Calculated properties

Within RPBE//r2SCAN+rVV10, the reaction HI(g) → I(surface) + 1/2 H2(g) on initially bare Si(111), with adatoms and rest atoms (2×2), after adsorbing 5.2 I per nm² (1.53 nm² cell) (remark: r2SCAN+rVV10 missed its lab check on metals; a rebuilt layer, which a real surface needn't reach) is found to have a ΔE_r averaged over coverage from 0 to this value of -1.36 eV. The reaction HBr(g) → Br(surface) + 1/2 H2(g) on initially bare 4H-SiC(11-20), after adsorbing 7.5 Br per nm² (1.07 nm² cell) was studied in rev-vdW-DF2//r2SCAN+rVV10 (remark: r2SCAN+rVV10 missed its lab check on metals), where its ΔE_r averaged over coverage from 0 to this value equals -1.15 eV.